1. Ag (space group Fm-3m), Cu_Ag–In_Ag defect pair, 108-site supercell, 2.87 Å apart, on lattice sites 2.90 Å apart, sharing 4 host neighbours: r2SCAN meta-GGA shortest indium-silver distance 2.89 Å, displacement of In from the ideal lattice site 0.06 Å